Calculated properties

## NbO5V [Pnma, orthorhombic], Mn substituting for vanadium (Mn_V), 1 in 4
PBEsol+U results
net spin moment of the cell: 2 μB
largest spin moment on one atom: 1.759 μB

## CaZn4Al2 [I4/mmm]
r²SCAN+D3(BJ)-ATM results
calculated band gap: 0.00 eV

## Au4BiPd5 [P4/mmm, tetragonal], (110) surface plane, 7.1 Å film
WC results
remark: doubtful: it includes the strain energy of another functional's geometry
surface energy: 1.19 J/m2

## PuRu [Pm-3m, cubic], (110) surface plane, 4.7 Å film
r2SCAN meta-GGA results
remark: doubtful
work function: 3.35 eV

## CoCuNiTi [P4mm, tetragonal], (110) surface plane, 4.2 Å film
AM05 results
remark: doubtful
largest spin moment on one atom: 0.002 μB

## Ag3Ba4Cu [Pmm2, orthorhombic], neutral Ba-site vacancy (V_Ba) (next to 5 Ag and 2 Cu), 32-atom cell
DFT (PBEsol) results
density of states within about 0.4 eV of the Fermi level: 0.726 states/eV per atom

## ordered Ta0.5Nb0.5W [P4/mmm, tetragonal], (110) surface plane, 4.5 Å film
vdW-DF3-opt1 results
remark: doubtful: it includes the strain energy of another functional's geometry
surface energy: 3.10 J/m2

## InMg7 [Fm-3m, cubic]
r2SCAN meta-GGA results
remark: doubtful
density of states within about 0.4 eV of the Fermi level: 0.375 states/eV per atom

## Co2PtNi3Al6 [P2/m]
r2SCAN meta-GGA results
lattice constant a: 6.391 Å
lattice constant b: 2.935 Å
lattice constant c: 8.143 Å
density: 7.410 g/cm³
mean distance to the nearest neighbour: 2.474 Å
β of the conventional cell: 107.2 °

## thallous phosphate [P6_3, hexagonal], Sn substituting for P (Sn_P), 1 in 4
HSE06 hybrid DFT results
calculated widest gap near the Fermi level: 3.192 eV
calculated gap between filled and empty levels: 0.000 eV

## La4Se5Sr [I4/mmm, tetragonal], (001) surface plane, 15.1 Å film
r2SCAN meta-GGA results
density of states within about 0.2 eV of the Fermi level: 0.422 states/eV per atom

## Hf2Zr2PtAu3 [I4mm]
PET-OMat-S (machine-learned potential) results
transverse speed of sound in a polycrystal: 2.093 km/s
elastic Debye temperature: 258.2 K

## Fe2Ga3Mn [Cmmm, orthorhombic], Co substituting for Fe (Co_Fe), 1 in 12
DFT (PBEsol) results
substitution energy: 0.00 eV

## TeSe2 [C2], sheet, 5 layers
r²SCAN+D3(BJ)+SOC results
remark: doubtful
electron effective mass: 0.23 m_e

## NaCl-type lanthanum nitride
MACE-MPA-0 (machine-learned potential) results
shear modulus (Hill average): 61.65 GPa
Young's modulus (Hill average): 158.7 GPa
elastic constant C11: 194.0 GPa
elastic constant C12: 88.93 GPa
elastic constant C44: 68.62 GPa
Poisson's ratio (Hill average): 0.287

## AlMgPt2 [I4/mmm, tetragonal], (100) surface plane, 10.2 Å film
r²SCAN+rVV10 results
density of states within about 0.2 eV of the Fermi level: 0.401 states/eV per atom

## AlGe2MgY [P3m1, trigonal], (11-20) surface plane, 8.5 Å film
MVS results
ionization potential: 4.09 eV

## BNb2Ru6 [Fm-3m, cubic], (111) surface plane, 4.5 Å film
HSE06 hybrid DFT results
remark: doubtful: it includes the strain energy of another functional's geometry
surface energy: 2.87 J/m2

## CoNiCu2 [P3m1]
TASK results
density of states within about 0.4 eV of the Fermi level: 0.644 states/eV per atom
spin polarisation near the Fermi level: -55.18 %
largest spin moment on one atom: 1.885 μB

## V5Co [Cmmm]
DFT (PBEsol) results
bulk modulus: 216 GPa

## Cu2F8Zr [I422, tetragonal], (101) surface plane, 4.7 Å film
r²SCAN+D3(BJ)-ATM results
calculated band gap: 1.64 eV

## MgZrPtAg [F-43m], (110) surface, 7.0 Å film
DFT (PBEsol) results
work function: 4.00 eV

## Au12Nb2NiZn [I4/mmm, tetragonal]
r2SCAN meta-GGA results
remark: doubtful: the cell and its end members may not have kept one structure
energy of mixing from NbAu6Ni and NbAu6Zn in the P4/mmm structure: -3.387 meV/atom

## lead selenide [P6_3/mmc, hexagonal]
HSE06 hybrid DFT results
remark: doubtful: it includes the strain energy of another functional's geometry
formation energy: -0.56 eV/atom
experiment: PbSe (clausthalite, Fm-3m): formation enthalpy = -103.2 kJ/mol, or -0.53472 eV/atom (298 K)

## GdIr2Si2 [I4/mmm]
DFT (PBEsol) results
remark: not the ground state
volume: 16.3 Å³/atom

## C40 tantalum disilicide [P6_422, hexagonal], (11-20) surface plane, 7.9 Å film
DFT (PBEsol) results
work function: 4.36 eV
experiment: TaSi2 (P6222): work function = 4.71 eV (298 K)

## La2Pd2Sn [P4/mbm, tetragonal]
SevenNet-l3i5 (machine-learned potential) results
shear modulus (Hill average): 15.01 GPa
Young's modulus (Hill average): 42.07 GPa
elastic constant C11: 87.59 GPa
elastic constant C12: 57.67 GPa
elastic constant C13: 65.74 GPa
elastic constant C33: 90.91 GPa

## CInNbTa [P-6m2, hexagonal], (11-20) surface plane, 4.7 Å film
SG4 results
work function: 3.66 eV

## Ac2MgO4 [I4/mmm, tetragonal], neutral Mg-site vacancy (V_Mg), 35-atom cell, from the pure elements
r2SCAN meta-GGA results
formation energy: 8.61 eV

## CoRh2Sc4Zn [R-3m, rhombohedral], Ag substituting for Rh (Ag_Rh), 1 in 8
DFT (PBEsol) results
density of states within about 0.4 eV of the Fermi level: 0.559 states/eV per atom

## Zn3Zr2 [Fdd2, orthorhombic], (100) surface plane, 4.6 Å film
r²SCAN+SOC results
calculated band gap: 0.00 eV

## InNb4Se4Te4 [F-43m, cubic], neutral Nb on the Se site (Nb_Se), 52-atom cell, from the pure elements
r2SCAN meta-GGA results
remark: doubtful: the cells may differ in a second way, such as a distortion that only some of them made, so their differences needn't come from the stated change
formation energy: 3.61 eV